DFT-PBEsol run on β-lutetium pyrosilicate, ε_biax = -1.5% in the (100) plane finished: static permittivity = 9
DFT (r2SCAN) run on ZnLuPO (R3̄m, #166), fixed LaZnPO cell (remark: doubtful) finished: static permittivity = 33
DFT (r2SCAN) run on AgMgCl₃ (P3̄1m, #162), ε_biax = +2.4% in the (112̄0) plane finished: static permittivity = 7
DFT (r2SCAN) run on rock-salt BaO (Fm-3m), -1.2% biaxial strain in the (001) plane finished: static permittivity = 78; vs observed: unstrained BaO (Fm-3m): static permittivity = 34 (at 248 and 333 K, 600 MHz)
DFT-PBEsol run on CdZn₃MgTe₅ (P1, #1) finished: static permittivity = 11
DFT (r2SCAN) run on IrAlLi₂O₄ (P2/m, #10), ε_biax = +1% in the (100) plane finished: static permittivity = 19
DFT-PBEsol run on Ba₂PI (P3̄m1, #164) finished: static permittivity = 12
DFT-PBEsol run on TiCsO₆I (P312, #149), -3% biaxial strain in (0001), no Poisson relaxation finished: static permittivity = 10
DFT-PBEsol run on In3GaAl2P4As2 (Cm) (remark: doubtful) finished: static permittivity = 13
DFT-PBEsol run on NbIn₂LiO₆ (R3, #146) finished: static permittivity = 17
PBEsol+D3(BJ)-ATM run on MgAgCsTe₂ (I4̄m2, #119) finished: static permittivity = 10
DFT (r2SCAN) run on Zn₂CdMgSe₄ (Amm2, #38) finished: static permittivity = 9